DFT results

compound	system	functional	remark	result
amorphous phase of In-Ga-Zn-O with 2:1:1 cation stoichiometry	O atom (bonded to 2 In and 1 Ga; 3.30 Å from the defect) at an O vacancy (charge 0; the missing O was bonded to 3 In and 1 Zn; nearest metals In at 1.8 Å, In at 2.0 Å, Zn at 2.1 Å, In at 2.6 Å and Ga at 3.3 Å)	LAK on r²SCAN geometries	such values missed their lab check; a learned potential made the glass	NQCC C_Q for ¹⁷O 5.04 MHz
amorphous InGaZnO4 generated with a cooling rate of 270 K/ps	O atom (bonded to 2 In and 1 Ga; 2.86 Å from the defect) at interstitial H (charge -1; as H on metal; nearest metals Ga at 1.7 Å, In at 2.0 Å, In at 2.7 Å, Ga at 3.1 Å and Ga at 3.1 Å)	LAK on r²SCAN geometries	such values missed their lab check; a learned potential made the glass; usually not the lowest form at this charge	NQCC C_Q for ¹⁷O 4.81 MHz
amorphous ternary oxide containing indium and gallium in a mole ratio of 1 to 1	O atom (bonded to 2 In and 2 Ga at 1.83 to 2.47 Å), defect-free quenched configuration #1	r2SCAN meta-GGA	such values missed their lab check; a learned potential made the glass	NQCC C_Q for ¹⁷O 4.01 MHz; electric field gradient asymmetry parameter 0.48
amorphous In-Ga-Zn oxide (In:Ga:Zn = 1:1:4)	O atom (bonded to 1 In and 2 Zn; to 1 In and 3 Zn without the defect; 2.42 Å from the defect) at interstitial H (charge -1; as a hydroxyl; nearest metals Zn at 2.4 Å, Zn at 2.6 Å, Zn at 2.6 Å, Ga at 2.7 Å and In at 2.7 Å)	HSE06 on r²SCAN geometries	such values missed their lab check; a learned potential made the glass; the structure isn't a minimum in HSE06; it may ionize in a larger cell; metals trap two of the electrons, and in HSE06 such forms are almost never as stable as charge +1	NQCC C_Q for ¹⁷O -3.64 MHz
amorphous phase of In-Ga-Zn-O with 3:2:1 cation stoichiometry	O atom (bonded to 3 In; 3.30 Å from the defect) at interstitial H (charge +1; as a hydroxyl; nearest metals Ga at 2.4 Å, Ga at 2.7 Å, In at 2.8 Å, Ga at 3.1 Å and Ga at 3.4 Å)	LAK on r²SCAN geometries	such values missed their lab check; a learned potential made the glass	NQCC C_Q for ¹⁷O 3.82 MHz
amorphous phase of In-Ga-Zn-O with 2:2:1 cation stoichiometry	O atom (bonded to 3 In; 2.97 Å from the defect) at interstitial H (charge -1; as a hydroxyl; nearest metals In at 2.6 Å, In at 2.6 Å, In at 2.7 Å, Ga at 2.8 Å and In at 2.8 Å)	r2SCAN meta-GGA	such values missed their lab check; a learned potential made the glass; it may ionize in a larger cell; metals trap two of the electrons, and in HSE06 such forms are almost never as stable as charge +1	NQCC C_Q for ¹⁷O 4.18 MHz; electric field gradient asymmetry parameter 0.51
amorphous ternary oxide containing indium and gallium in a mole ratio of 1 to 2	O atom (bonded to 1 In and 2 Ga at 1.80 to 2.13 Å), defect-free quenched configuration #2	r2SCAN meta-GGA	such values missed their lab check; a learned potential made the glass	NQCC C_Q for ¹⁷O 5.93 MHz; electric field gradient asymmetry parameter 0.62
amorphous In-Ga-Zn oxide (In:Ga:Zn = 2:1:2)	O atom (bonded to 1 In and 3 Ga; 2.86 Å from the defect) at an O vacancy holding one H (charge +1; as H on metal; the missing O was bonded to 1 In, 1 Ga and 1 Zn; nearest metals Ga at 1.8 Å, Zn at 1.9 Å, In at 2.2 Å, In at 3.5 Å and Ga at 3.5 Å)	r2SCAN meta-GGA	such values missed their lab check; a learned potential made the glass	NQCC C_Q for ¹⁷O -1.56 MHz; electric field gradient asymmetry parameter 0.69
amorphous phase of In-Ga-Zn-O with 5:1:3 cation stoichiometry	O atom (of a hydroxyl; neighbours In at 2.18 Å (which has 6 O), In at 2.19 Å (6 O), In at 2.27 Å (5 O); H at 0.984 Å; 0.98 Å from the defect) at interstitial H (charge +1; as a hydroxyl; nearest metals In at 2.3 Å, In at 2.5 Å, In at 2.6 Å, Ga at 2.6 Å and In at 3.2 Å)	LAK on r²SCAN geometries	such values missed their lab check; a learned potential made the glass	NQCC C_Q for ¹⁷O -5.33 MHz; electric field gradient asymmetry parameter 0.34
amorphous phase of In-Ga-Zn-O with 5:1:6 cation stoichiometry	O atom (bonded to 1 In, 1 Ga and 1 Zn; 3.81 Å from the defect) at an O vacancy holding one H (charge -1; as H on metal; the missing O was bonded to 1 In, 1 Ga and 1 Zn; nearest metals Ga at 1.6 Å, In at 2.2 Å, Zn at 2.9 Å, In at 3.3 Å and In at 3.5 Å)	LAK on r²SCAN geometries	such values missed their lab check; a learned potential made the glass; it may ionize in a larger cell; metals trap two of the electrons, and in HSE06 such forms are almost never as stable as charge +1	NQCC C_Q for ¹⁷O -4.33 MHz
amorphous In-Ga oxide (In:Ga = 2:1)	O atom (bonded to 2 In and 1 Ga; 2.90 Å from the defect) at an O vacancy holding one H (charge +1; as H on metal; the missing O was bonded to 2 In and 1 Ga; nearest metals In at 1.9 Å, In at 2.1 Å, Ga at 2.6 Å, Ga at 3.1 Å and Ga at 3.3 Å)	LAK on r²SCAN geometries	such values missed their lab check; a learned potential made the glass	NQCC C_Q for ¹⁷O 4.87 MHz
amorphous phase of In-Ga-Zn-O with 10:1:1 cation stoichiometry	O atom (bonded to 4 In; 3.26 Å from the defect) at an O vacancy (charge 0; the missing O was bonded to 4 In; nearest metals In at 1.9 Å, In at 2.1 Å, In at 2.3 Å, In at 2.3 Å and In at 3.4 Å)	HSE06 on r²SCAN geometries	such values missed their lab check; a learned potential made the glass	NQCC C_Q for ¹⁷O 1.58 MHz